Calculated properties

(100)-oriented Au6Ag2In surface (space group C2/m), 8.7 Å thin film / DFT-HSE06 / D(E) averaged from about 0.2 eV below to about 0.2 eV above EF 0.247 states/eV per atom
(110)-oriented RuRh2NiAl4 surface (space group P4mm), 4.2 Å thin film / DFT-PBEsol / D(E) averaged from about 0.2 eV below to about 0.2 eV above EF 0.712 states/eV per atom
(10-10)-oriented Pd7Cu4Ga surface (space group P-3m1), 3.7 Å thin film / DFT-HSE06 / D(E) averaged from about 0.2 eV below to about 0.2 eV above EF 0.311 states/eV per atom
Zr4N, (110) film, about 11 Å thick, with Sn for the outermost Zr / DFT-r2SCAN / D(E) averaged from about 0.2 eV below to about 0.2 eV above EF 0.486 states/eV per atom
(10-10)-oriented HfZrSn surface (space group P-62m), 6.7 Å thin film / DFT-r2SCAN / D(E) averaged from about 0.2 eV below to about 0.2 eV above EF 1.271 states/eV per atom
(010)-oriented Ag2Cu7Al3 surface (space group Imm2), 16.6 Å thin film / DFT-PBEsol / D(E) averaged from about 0.2 eV below to about 0.2 eV above EF 0.283 states/eV per atom
(11-20)-oriented CaScCu2Ge2 surface (space group P-3m1), 8.4 Å thin film / DFT-HSE06 / D(E) averaged from about 0.2 eV below to about 0.2 eV above EF 0.340 states/eV per atom
(110)-oriented fluorite-type PtSn2 surface, 9.1 Å thin film / DFT-r2SCAN / D(E) averaged from about 0.2 eV below to about 0.2 eV above EF 0.298 states/eV per atom
TiPSe, (001) film, about 12 Å thick (on the ordered crystal's own axes) / DFT (LDA) / D(E) averaged from about 0.2 eV below to about 0.2 eV above EF 0.455 states/eV per atom
Pt2NiSi4 (space group R-3m), (11-20) surface, 9.4 Å film / rMS-RPBEl / D(E) averaged from about 0.2 eV below to about 0.2 eV above EF 0.420 states/eV per atom
PdZrSb2, (100) thin film, thickness t ≈ 8 Å (ordered-cell indices), As substitution at the outermost Sb sites / DFT (LDA) (remark: doubtful) / D(E) averaged from about 0.2 eV below to about 0.2 eV above EF 0.714 states/eV per atom
In6GaBi2 (space group C2/m) / DFT (LDA) / D(E) averaged from about 0.2 eV below to about 0.2 eV above EF 0.426 states/eV per atom
CrP4 (chromium tetraphosphide), (001) thin film, ≈11-Å-thick layer / DFT (LDA) / D(E) averaged from about 0.2 eV below to about 0.2 eV above EF 0.405 states/eV per atom / degree of spin polarisation around EF 16.58 % / largest atomic spin magnetic moment 0.953 μ_B
SrCa2Zn2 (space group Cmmm), (100) surface, 6.6 Å film / rev-vdW-DF2 (remark: doubtful) / D(E) averaged from about 0.2 eV below to about 0.2 eV above EF 0.856 states/eV per atom
CrSi (space group P4/nmm), (110) surface, 10.6 Å film / DFT (LDA) / D(E) averaged from about 0.2 eV below to about 0.2 eV above EF 0.610 states/eV per atom
(001)-oriented Zr2TiN2 surface (space group C2/m), 11.3 Å thin film / optB88-vdW / D(E) averaged from about 0.2 eV below to about 0.2 eV above EF 0.581 states/eV per atom
(101)-oriented Ga6Sn surface (space group P4/nbm), 9.4 Å thin film / WC / D(E) averaged from about 0.2 eV below to about 0.2 eV above EF 0.433 states/eV per atom
(110)-oriented MgHfIr2 surface (space group Fm-3m), 11.2 Å thin film / DFT-r2SCAN (remark: doubtful) / D(E) averaged from about 0.2 eV below to about 0.2 eV above EF 0.476 states/eV per atom
YPt2GaGe (space group P4/nmm) / BEEF-vdW / D(E) averaged from about 0.2 eV below to about 0.2 eV above EF 0.567 states/eV per atom
(110)-oriented Ti5Rh4Pt surface (space group P4/mmm), 8.2 Å thin film / DFT (LDA) / D(E) averaged from about 0.2 eV below to about 0.2 eV above EF 1.114 states/eV per atom
(001)-oriented PtCuAl4 surface (space group C2/m), 21.1 Å thin film / DFT-r2SCAN / D(E) averaged from about 0.2 eV below to about 0.2 eV above EF 0.351 states/eV per atom
WRh8, (110) thin film, ~11 Å thick ({100} of the parent cubic lattice), outermost Rh replaced by Co / DFT (LDA) / D(E) averaged from about 0.2 eV below to about 0.2 eV above EF 1.469 states/eV per atom / degree of spin polarisation around EF -32.07 % / largest atomic spin magnetic moment 1.265 μ_B
Pd8Al, (001) thin film, thickness ~8 Å, Si replacing the outermost Al atoms / DFT-PBEsol / D(E) averaged from about 0.2 eV below to about 0.2 eV above EF 1.216 states/eV per atom
(100)-oriented Ni2HfGe2 surface (space group I4/mmm), 5.7 Å thin film / r2SCAN+rVV10 (remark: doubtful) / D(E) averaged from about 0.2 eV below to about 0.2 eV above EF 0.659 states/eV per atom
LaAuZn2 (space group Cmcm) / DFT-r2SCAN / D(E) averaged from about 0.2 eV below to about 0.2 eV above EF 0.590 states/eV per atom
(101)-oriented La4AgAl surface (space group P4/mmm), 10.9 Å thin film / DFT-PBEsol / D(E) averaged from about 0.2 eV below to about 0.2 eV above EF 1.187 states/eV per atom
(110)-oriented Hf4CN surface (space group I41md), 8.0 Å thin film / DFT-HSE06 / D(E) averaged from about 0.2 eV below to about 0.2 eV above EF 0.462 states/eV per atom
(110)-oriented Sr4ZnIn3 surface (space group P4/mmm), 13.9 Å thin film / DFT-HSE06 / D(E) averaged from about 0.2 eV below to about 0.2 eV above EF 0.626 states/eV per atom
Zr5AgIn4 (space group P4/mmm) / DFT-HSE06 / D(E) averaged from about 0.2 eV below to about 0.2 eV above EF 0.501 states/eV per atom
Pd3Te2, (010) thin film, ≈11-Å-thick layer / HSE03 / D(E) averaged from about 0.2 eV below to about 0.2 eV above EF 0.501 states/eV per atom
(010)-oriented Mg4La2PtAg surface (space group Amm2), 4.4 Å thin film / r2SCAN+SOC / D(E) averaged from about 0.2 eV below to about 0.2 eV above EF 0.721 states/eV per atom
TaMn2Si (space group Fm-3m) / PBEsol+SOC / D(E) averaged from about 0.2 eV below to about 0.2 eV above EF 0.833 states/eV per atom / largest atomic spin magnetic moment 0.538 μ_B / largest orbital moment magnitude on any atom 0.015 μ_B